MnSe2O5 in Pbcn
functional: r²SCAN+U
root-mean-square displacement of oxygen atoms along a at 298 K: 0.123 Å
square root of the b-axis mean-square displacement of O at 298 K: 0.109 Å
u_rms,∥c(O, 298 K): 0.135 Å

CsPd2F5 in Imma
functional: r²SCAN
root-mean-square displacement of cesium atoms along a at 298 K: 0.147 Å
square root of the b-axis mean-square displacement of Cs at 298 K: 0.127 Å
u_rms,∥c(Cs, 298 K): 0.186 Å
root-mean-square displacement of palladium atoms along a at 298 K: 0.119 Å
square root of the b-axis mean-square displacement of Pd at 298 K: 0.095 Å
u_rms,∥c(Pd, 298 K): 0.107 Å

Sr2EuCu2GaO7 in Ima2
functional: r²SCAN
root-mean-square displacement of oxygen atoms along a at 298 K: 0.093 Å
square root of the b-axis mean-square displacement of O at 298 K: 0.090 Å
u_rms,∥c(O, 298 K): 0.088 Å

ordered BaSe0.8S0.2 in Immm
functional: r²SCAN+rVV10
root-mean-square displacement of sulfur atoms along a at 298 K: 0.108 Å
square root of the b-axis mean-square displacement of S at 298 K: 0.116 Å
u_rms,∥c(S, 298 K): 0.109 Å

Dy3FeGaS7 in P6_3
functional: r²SCAN
u_rms,∥c(S, 298 K): 0.089 Å
u_rms of S perpendicular to c at 298 K: 0.090 Å

AgCuFeF6 in C2/c
functional: r²SCAN+U
root-mean-square displacement of silver atoms along a at 298 K: 0.142 Å
square root of the b-axis mean-square displacement of Ag at 298 K: 0.136 Å
u_rms,∥c(Ag, 298 K): 0.120 Å
root-mean-square displacement of copper atoms along a at 298 K: 0.112 Å
square root of the b-axis mean-square displacement of Cu at 298 K: 0.105 Å
u_rms,∥c(Cu, 298 K): 0.149 Å

Sr3B2S6 in C2/c
functional: r²SCAN
root-mean-square displacement of sulfur atoms along a at 298 K: 0.116 Å
square root of the b-axis mean-square displacement of S at 298 K: 0.099 Å
u_rms,∥c(S, 298 K): 0.107 Å

lizardite-1T (Mg3Si2O5(OH)4)
functional: r²SCAN+rVV10
u_rms,∥c(Mg, 298 K): 0.093 Å
u_rms of Mg perpendicular to c at 298 K: 0.074 Å
u_rms,∥c(H, 298 K): 0.109 Å
u_rms of H perpendicular to c at 298 K: 0.187 Å
u_rms,∥c(Si, 298 K): 0.072 Å
u_rms of Si perpendicular to c at 298 K: 0.065 Å